Simulation summary

Formula  Functional  Remark  Thermochemical threshold energy at 0 K [eV]
dissociative electron attachment to gas-phase ReOF$_{4}$ yielding ReF$_{4}$⁻ + O  CCSD(T)//ωB97X-D3(BJ)  not checked against measurements; some of this molecule's thresholds have a large triples correction; a ground state's spin is unsure  3.14